Calculated properties

* a free-standing (010) film of 6 cation layers cut from antipolar orthorhombic (Pbca) Hf0.5Zr0.5O2, indexed on a 10.0 × 5.2 × 5.1 Å cell, Hf and Zr in alternate planes, at -3% biaxial strain, bare: one-shot HSE06 on r2SCAN+rVV10 orbitals and geometries (remark: not checked against measurements; the k-mesh can miss a band edge) average bulk-based EA of the two surfaces 3.23 eV
* slab model of the orthorhombic Pca21 HfO₂ (100) surface (free-standing, 6 cation layers), polar axis c, at +3% biaxial strain, bare: one-shot HSE06 on r2SCAN+rVV10 orbitals and geometries (remark: not checked against measurements; it may have no barrier to the lower form; only metastable; the k-mesh can miss a band edge) average bulk-based EA of the two surfaces 2.54 eV
* unsupported (1̄01) nanosheet comprising 8 cationic layers of m-ZrO₂ (P21/c), with 3 × (O added as a peroxide) on each face per 35 Å² cell: one-shot HSE06 on r2SCAN+rVV10 orbitals and geometries (remark: not checked against measurements; the k-mesh can miss a band edge) average bulk-based EA of the two surfaces 3.77 eV